Si, Ga on a lattice site neighboring interstitial C, charge 0, spin 1/2, about C2v symmetry, nucleus: Si with 1 C at 1.82 Å and 3 Si at 2.33 to 2.46 Å, 1.82 Å from the atom with the most spin, mean of 2 alike
functional: DD-PBE0 on HSE06 geometries
site spin magnetisation (Voronoi-cell integration): 0.016 electrons

initially clean Ru(0001) after adsorption of 15.9 H atoms per nm², reaction H(g) → H(surface), surface area of 0.76 nm² per cell
functional: RPBE//r²SCAN+rVV10
remark: r2SCAN+rVV10 missed its lab check
average reaction energy from zero to this coverage: -2.69 eV

gaseous In(hfac), name: (hexafluoroacetylacetonato)indium
functional: ωB97M-V//ωB97X-D3(BJ)
C-centred 2p character of the orbital holding the additional electron in the structurally relaxed anion: 61 %
O-centred 2p character of the orbital holding the additional electron in the structurally relaxed anion: 29 %
F-centred 2p character of the orbital holding the additional electron in the structurally relaxed anion: 5 %
fraction of the relaxed anion's excess-electron orbital outside the occupied free-atom shells: 4 %
rms radius of the anion orbital holding the extra electron after geometry relaxation: 2.0 Å

gas-phase reaction InBr3(NMe3) → InBr3 + NMe3
functional: r²SCAN-D4//PBE0-D3(BJ)
remark: this method missed its lab check
DH_298 (bond dissociation enthalpy): 137.0 kJ mol⁻¹

monoclinic HfO2 in P21/c, interstitial C, total magnetic moment 1 μB for q = -3 and 0 μB for q = -4, metastable configuration at q = -4
functional: HISS
remark: one charge is never the lowest (negative U); the same atoms are lower as another defect; the host also self-traps holes; such barriers missed their lab check, and real ones can be far lower
ΔEb for h⁺ capture (Marcus), initial charge state -4: 2.18 eV

AlMe3 adsorbed on amorphous Si3N4 with 4.3 NH2 and 4.3 NH per nm², coverage 0.86 per nm², intact
functional: rev-vdW-DF2//r²SCAN+rVV10
remark: not checked against measurements; one small patch, and a learned potential made the glass; the surface is metastable, as it has a lower form
Ead with ½ E(Al2Me6) as the gas-phase reference: -1.02 eV

cyclopentadiene molecule adsorbed on the (111) face of iridium
functional: detailed balance with unit sticking on rev-vdW-DF2
remark: this method missed its lab check on binding energies
log₁₀ of the desorption rate coefficient in s⁻¹ at 200 °C: -7.1
log₁₀ of the desorption rate coefficient in s⁻¹ at 300 °C: -2.6
log₁₀ of the desorption rate coefficient in s⁻¹ at 400 °C: 0.5

5-layer stack of WSe2 in AbA CaC BcB CaC AcA stacking, anion positions in capital letters, lowest atomic plane first
functional: DFT-LDA
remark: not checked against measurements
valence-band maximum (VBM) vs. vacuum above the slab: -5.082 eV
CB edge position vs. top vacuum level: -4.112 eV

*Al(C2H5)3Cl + *TiCl3 → *Al(C2H5)2Cl + *Ti(C2H5)Cl3 on Al-terminated Al3Ti(110)
functional: RPBE//rev-vdW-DF2
remark: this method puts whole depositions too far uphill
reaction energy relative to isolated adsorbed species, without coadsorbate interactions: -0.23 eV

V_O with 2 added F near the a-HfO2/a-In2O3 interface, 2.0 Å from interface 1 on the amorphous HfO2 side
functional: HSE06 hybrid DFT
remark: one site in one model; the glass itself may hold the carrier; this method missed its lab check
defect level (+1/0) above EV of a-In2O3: 0.88 eV

otherwise clean (11-20)-oriented GaN surface, reaction H* + H* → H2(g) (recombinative desorption) at two bonded surface atoms (Ga-H and N-H), A = 1.14 nm² per surface cell
functional: transition-state theory on RPBE//r²SCAN+rVV10
remark: r2SCAN+rVV10 missed its lab check on barriers
log10(k/s⁻¹) at 700 °C: 3.2
log10(k/s⁻¹) at 900 °C: 4.9
log10(k/s⁻¹) at 1100 °C: 6.1

Sc2Ni2Sn in P4/mbm, r2SCAN structure
functional: r2SCAN meta-GGA
ρ₀λ product along a (constant mean free path approximation): 18.4 ×10⁻¹⁶ Ω m²
ρ₀λ product along c (constant mean free path approximation): 7.53 ×10⁻¹⁶ Ω m²
ρλ product (constant mean free path, from the direction-averaged conductivity): 12.4 ×10⁻¹⁶ Ω m²

tetragonal P42/nmc Hf0.5Zr0.5O2 with Ga and Nb substituting 12.5% and 12.5% of the cations, respectively, fully relaxed, single Hf12Zr12Ga4Nb4O64 SQS
functional: r²SCAN+rVV10
remark: the tetragonal cell is distorted, and is tetragonal only on average
average Z*_Born(Ga): 3.49 e
average Z*_Born(Hf): 5.30 e
average Z*_Born(Zr): 5.37 e
average Z*_Born(Nb): 6.27 e
average Z*_Born(O): -2.61 e

LaPdSn2 in Cmcm, r2SCAN structure, axes a < c < b
functional: r²SCAN with spin–orbit coupling + Boltzmann transport with a constant mean free path
remark: not checked against measurements
transverse orbital magnetoresistance Δρ/ρ at Bλ = 100 T nm (averaged over three axes): 2.0 %
transverse orbital magnetoresistance Δρ/ρ at Bλ = 1000 T nm (averaged over three axes): 57 %
orbital Δρ/ρ (B ∥ I, three-axis average, Bℓ = 100 T nm): 0.88 %
orbital Δρ/ρ (B ∥ I, three-axis average, Bℓ = 1000 T nm): 19 %

gas-phase reaction Ir(EtCp)(cod) → Ir(cod) + EtCp, cod: 1,5-cyclooctadiene
functional: PBE0-D3(BJ)
r_min(Ir–C), leaving ligand, reactant: 2.200 Å
longest iridium-carbon distance to the departing ligand in the reactant: 2.285 Å
Wiberg-Mayer bond order to the leaving group (total): 1.24
net Bader charge on the leaving group in the reactant: -0.23 e
non-ZPE-corrected dissociation energy to fragments in their unrelaxed geometries: 531 kJ mol⁻¹

gas-phase reaction SEt2 → SEt + Et
functional: a collision-limit estimate on ωB97M-V//PBE0-D3(BJ)
remark: not checked against measurements
log10 k∞ (s⁻¹), upper bound, 200 °C: -13.2
log10 k∞ (s⁻¹), upper bound, 300 °C: -7.3
log10 k∞ (s⁻¹), upper bound, 400 °C: -3.2

an isolated pair of neutral Si and Lu atoms, lowest electronic state found, spin-unrestricted
functional: scalar-relativistic r²SCAN
total spin squared ⟨S²⟩ at an interatomic distance of 1.2 Å: 0.76
total spin squared ⟨S²⟩ at an interatomic distance of 1.3 Å: 0.76
total spin squared ⟨S²⟩ at an interatomic distance of 1.4 Å: 0.76
total spin squared ⟨S²⟩ at an interatomic distance of 1.5 Å: 0.76
total spin squared ⟨S²⟩ at an interatomic distance of 1.6 Å: 0.76
total spin squared ⟨S²⟩ at an interatomic distance of 1.8 Å: 0.77

the gas-phase dissociative electron attachment e⁻ + GeMe3(OiPr) → GeMe3⁻ + OiPr
functional: ωB97M-V//ωB97X-D3(BJ)
remark: not checked against measurements
thermodynamic threshold (T = 0 K): 2.83 eV

pristine Mo(110), C atom (in C2H5Zn; bonded to 2 H, C and Zn) of the adsorbed product of the step ZnEt2 → ZnEt* + Et*, θ = 0.89 nm⁻²
functional: PBEsol ΔSCF on r²SCAN+rVV10 geometries
remark: its lab check passed, but had no case like this; the product may have lower forms; a charge-transfer final state, so the main line may lie higher
C 1s core-level binding energy relative to EF (calibrated against one experimental peak): 283.31 eV

O at an interstitial site in amorphous In-Ga-Zn oxide (In:Ga:Zn = 1:1:2 at. ratio), site with a peroxide configuration at q = 0, O–Ga = 1.94 Å and O–Zn = 1.98, 2.24 Å on one O, O–Zn = 2.09, 2.22 Å on the other
functional: r2SCAN meta-GGA
remark: a learned potential made the glass; not checked against measurements, and a related check on crystals missed; the RPA puts such levels lower in energy; one site in one model
(2-/0) thermodynamic transition level below the conduction band edge: 0.93 eV

ZnS in F-43m, slip by 1/2[1-10] on (111), in the shuffle set, with 10×10²⁰ free electrons per cm³
functional: HSE06 on r²SCAN geometries
remark: not checked against measurements
unstable stacking fault energy γ_usf with in-plane relaxation also allowed: 679 mJ/m²

the gas-phase reaction ZnH(vinyl) → ZnH2 + C2H2
functional: CCSD(T)//PBE0-D3(BJ)
remark: not checked against measurements
single-step barrier height in enthalpy at 298 K: 228.2 kJ mol⁻¹

amorphous In-Ga-O (In:Ga = 2:1) containing one interstitial H2 molecule
functional: HSE06 (relaxed in HSE06)
remark: a learned potential made the glass; not checked against measurements
standard deviation across sites adjoining voids of the lowest barrier height ΔE‡ for one-step conversion of H2 to M–H plus hydroxyl (net charge 0): 0.25 eV
σ of the lowest single-hop migration energy Em of H2 over void-adjacent sites (q = 0): 0.36 eV

reduced-density amorphous InGaZnO4 (ρ = 4.75 g cm⁻³), O atom (bonded to 2 In, 1 Ga and 1 Zn at 1.90 to 2.31 Å), quenched, defect-free, sample ID 4
functional: HSE06 on r²SCAN geometries
remark: such values missed their lab check; a learned potential made the glass
C_Q (e²qQ/h) of ¹⁷O: 3.08 MHz

reaction W(NO)(g) + e⁻ → W⁺(g) + NO(g) + 2e⁻
functional: ωB97M-V//ωB97X-D3(BJ)
remark: not checked against measurements; a ground state's spin is unsure; spin-contaminated
thermodynamic threshold (T = 0 K): 10.25 eV

N-doped 4H-SiC (P6₃mc, 1.56% of Si sites substituted, 7.6×10²⁰ cm⁻³), neutral impurity under periodic boundary conditions, cubic-like (k) site surrounded by 4 C, site-symmetry group m (Cs), cell held at the undoped r2SCAN lattice, without spin-orbit coupling
functional: HSE06 on r²SCAN geometries
remark: not checked against measurements; another form is close in energy, and other methods may prefer it; the valence band edge is ill-defined
computed mean energy of the lowest minority-spin impurity band in the gap (above the valence band edge): 0.34 eV
computed bottom of the lowest minority-spin impurity band in the gap (above the valence band edge): 0.13 eV
computed top of the lowest minority-spin impurity band in the gap (above the valence band edge): 0.52 eV
occupation of the lowest in-gap minority-spin impurity band: 100 %
share on N of the lowest minority-spin impurity band in the gap: 20 %
projected weight on the nitrogen dopant's neighbours of the lowest minority-spin impurity band in the band gap: 24 %

amorphous In-Ga-Zn oxide (In:Ga:Zn = 1:2:1), O atom (neighbours Ga at 1.83 Å (which has 3 O), Ga at 1.90 Å (4 O), Zn at 2.04 Å (4 O); 2.46 Å from the defect) at an O vacancy holding two H (charge 0; as two H on metals; the missing O was bonded to 1 In, 2 Ga and 1 Zn; nearest metals Ga at 1.8 Å, Ga at 2.1 Å, In at 2.1 Å, Zn at 2.6 Å and Zn at 3.6 Å)
functional: HSE06 on r²SCAN geometries
remark: such values missed their lab check; a learned potential made the glass
C_Q (e²qQ/h) of ¹⁷O: 5.22 MHz
EFG asymmetry parameter η: 0.44

gas-phase dissociation PMe2(NHMe) → PMe(NHMe) + CH3
functional: CCSD(T)//ωB97X-D3(BJ)
remark: not checked against measurements
D_0: 2.94 eV

solid Rh(C13H19)(cod) (C13H19 has SMILES C=C(C)[CH-]C1=CCC2CC1C2(C)C), molecular crystal, space group P21, 4 formula units per primitive cell, hypothetical packing copied from the Ir analogue
functional: rev-vdW-DF2
remark: this method missed its lab check on differences between like compounds; this functional's sublimation energies depend on the pseudopotentials
static-lattice sublimation energy: 122.2 kJ mol⁻¹
estimated sublimation enthalpy ΔH_sub at 298 K (static ΔE_sub − 2RT): 117.3 kJ mol⁻¹
cohesive energy of the crystal relative to unrelaxed molecules: 126.1 kJ mol⁻¹
energy change on relaxing an isolated molecule from its crystal geometry: -3.8 kJ mol⁻¹

reaction Co(Me-amd)2(g) + Al(CH3)3(g) → CoAl(s) + 2 CH3CN(g) + 5/2 C2H4(g) + 2 HCN(g) + 9/2 H2(g), Me-amd: N,N'-dimethylacetamidinate
functional: r²SCAN+rVV10//rev-vdW-DF2
remark: this method missed its lab check, putting depositions too far uphill
reaction energy without zero-point or thermal corrections: 6.29 eV
reaction Gibbs energy at 200 °C with all gaseous species at partial pressures of 1 bar: -0.44 eV
reaction Gibbs energy at 300 °C with all gaseous species at partial pressures of 1 bar: -1.59 eV
reaction Gibbs energy at 400 °C with all gaseous species at partial pressures of 1 bar: -2.74 eV

amorphous In-Ga-Zn oxide (In:Ga:Zn = 2:3:1), O atom (bonded to 2 Ga and 1 Zn; to 1 In, 1 Ga and 1 Zn without the defect; 3.64 Å from the defect) at an O vacancy (charge 0; the missing O was bonded to 1 In and 3 Ga; nearest metals In at 1.8 Å, Ga at 2.0 Å, Ga at 2.3 Å, Ga at 2.3 Å and Zn at 3.5 Å)
functional: r2SCAN meta-GGA
remark: not checked against measurements; a learned potential made the glass; with the core hole its sign may differ
initial-state O 1s core-level shift (CLS) from the mean O binding energy in the defect-free film: -0.65 eV
initial-state O 1s core-level binding energy shift relative to the same atom in the defect-free structure: -0.18 eV

4-layer stack of BN in Ab Ca Ac Ca stacking, anion positions in capital letters, lowest atomic plane first
functional: optB86b-vdW
remark: not checked against measurements
interlayer distance between the facing atomic planes of layers 1 and 2 from the bottom: 3.255 Å
interlayer distance between the facing atomic planes of layers 2 and 3 from the bottom: 3.260 Å
interlayer distance between the facing atomic planes of layers 3 and 4 from the bottom: 3.271 Å